At the r²SCAN+rVV10 level, a P6_3/mcm Ti5Si3(10-10)/I-4 Ni3P(110) junction shows an interfacial work of separation of 4.17 J m⁻², a shortest interatomic distance across the interface of 2.32 angstrom and a Φ(film) − Φ(substrate) of -0.94 eV.

At the r²SCAN+rVV10 level, bilayer WSe2 (remark: this method failed a lab check: work of separation) shows a work of adhesion of 0.354 J m⁻².